Computed values

Crystal	Symmetry	System	Method	Remark	Result
BiSc₃S₆	P2₁/m, #11	at 600 K	r2SCAN meta-GGA	-	a-axis κ_ph within one 100 nm crystallite 0.65 W/m·K; single-grain lattice thermal conductivity κ_l (b axis, 100 nm grain) 1.3 W/m·K; lattice thermal conductivity along the c axis within a single 100 nm grain 0.91 W/m·K
Y(HCO2)3	R3m	-	r2SCAN meta-GGA	signs depend on the cell's orientation	d22 (SHG) 2.10 pm/V; d33 (SHG) -0.59 pm/V; d31 (SHG) -0.17 pm/V